First-principles data

amorphous MoO3 with 4.1 OH per nm² (a model of molybdenum's native oxide), carrying the product of O-H* + MoO2Cl2 → O-MoO2Cl* + HCl, reaction MoO2Cl* + H2 → (MoO2Cl·H2)* (with its H-H bond parted), 1.46 nm² cell
functional: HSE06-D3(BJ)//r²SCAN+rVV10
remark: not checked against measurements; one patch of a glass that a learned potential made; the path was followed in a higher electronic state; the precursor's own reaction is doubtful
reaction energy (from the separated reactants to the adsorbed products): -1.21 eV

dissociation of adsorbed CH3CHCH2 into adsorbed CH2CHCH2 and H on the Al/Ni-terminated NiAl(110) surface
functional: r²SCAN+rVV10//rev-vdW-DF2
remark: not checked against measurements
reaction energy (each species adsorbed separately): 0.07 eV

dissociation of adsorbed SiF2N(CH3)2 into SiFN(CH3)2* and F* on Si-terminated Mo3Si(110)
functional: rev-vdW-DF2
remark: not checked against measurements
reaction energy (each species adsorbed separately): 0.44 eV

adsorbed-state conversion of Hf(NH)I into Hf(HI)N on (100)-oriented HfN with hafnium/nitrogen surface termination
functional: r²SCAN+rVV10//rev-vdW-DF2
remark: this method puts whole depositions too far uphill; the program warned about an electronic state
reaction energy (each species adsorbed separately): 3.32 eV

loss of one N(CH3)2 ligand from Al(N(CH3)2)3Cl* to form Al(N(CH3)2)2Cl* + N(CH3)2* on the aluminum/cobalt-terminated CoAl(110) facet
functional: rev-vdW-DF2
remark: this method puts whole depositions too far uphill
reaction energy (each species adsorbed separately): -0.68 eV

the reaction CHCO* → CH* + CO* on W(110)
functional: r²SCAN+rVV10//rev-vdW-DF2
remark: not checked against measurements
reaction energy (each species adsorbed separately): -0.47 eV

reaction Rh(EtCp)(chd)* + O* → Rh(EtCp)* + cyclo[CH(O)CH2CH2CHCHCH]* on Rh(111), chd: 1,3-cyclohexadiene
functional: rev-vdW-DF2
remark: this method puts whole depositions too far uphill
reaction energy (each species adsorbed separately): -1.63 eV

the reaction CCCHCHCC* → CHCHCC* + C2* on Si/Ti-terminated C54-TiSi2(131) (axes a < b < c)
functional: rev-vdW-DF2
remark: not checked against measurements
reaction energy (each species adsorbed separately): 0.14 eV

dissociation of adsorbed CH3CHO into adsorbed CH2CHO and H on Ru(0001)
functional: optB88-vdW//rev-vdW-DF2
remark: not checked against measurements
reaction energy (each species adsorbed separately): -0.36 eV

reaction cyclo[CH(SiI)CHCHCHCH]* → (Cp)* + SiI* on Si-terminated CoSi2(111)
functional: r²SCAN+rVV10//rev-vdW-DF2
remark: not checked against measurements
reaction energy (each species adsorbed separately): -0.34 eV

splitting of chemisorbed Co(CH2CHCH2) into a cobalt adatom and adsorbed CH2CHCH2 on CoSi(100) with a mixed cobalt/silicon termination
functional: RPBE//rev-vdW-DF2
remark: this method puts whole depositions too far uphill
reaction energy (each species adsorbed separately): 0.51 eV

β-Si3N4(0001) slab carrying 6.0 OH and 6.0 NH surface groups per nm², reaction N-H* + hexyne → N-(hexyne·H)* (hexyne = 3-hexyne), lateral cell area: 1.50 nm²
functional: HSE06-D3(BJ)//r²SCAN+rVV10
remark: not checked against measurements; the slab has a lower form
reaction energy (from the separated reactants to the adsorbed products): -0.46 eV

H-passivated Ge(110), reaction H(g) + H* → H2(g) (abstraction by a radical) at a surface Ge atom, 1.36 nm² slab cell
functional: HSE06-D3(BJ)//r²SCAN+rVV10 with a CCSD(T) cluster correction
remark: not checked against measurements
reaction energy (from the separated reactants to the separated products): -1.43 eV
reaction energy (from the separated reactants to the adsorbed products, before desorption): -1.47 eV
desorption energy of the gaseous product: 0.04 eV

dissociation of adsorbed CH3CO into adsorbed CH2CO and H on Ir(111)
functional: optB88-vdW//rev-vdW-DF2
remark: not checked against measurements
reaction energy (each species adsorbed separately): 0.33 eV

the reaction Al(N(CH3)2)Cl2* → AlCl2* + N(CH3)2* on Al/Ir-terminated IrAl(110)
functional: r²SCAN+rVV10//rev-vdW-DF2
remark: this method puts whole depositions too far uphill
reaction energy (each species adsorbed separately): 0.39 eV

(100) silicon with a 2×1 dimer reconstruction and every dimer atom singly Cl-terminated, etch step (*O)(*Si)(*SiCl)SiCl + Cl2(g) → (*Si)(*SiCl)SiCl2 + *OCl (Cl2 breaking the Si-O back bond; O inserted in one of its back bonds), periodic slab with a lateral area of 1.18 nm²
functional: r²SCAN+rVV10
remark: not checked against measurements
reaction energy (from the separated reactants to the product): 1.93 eV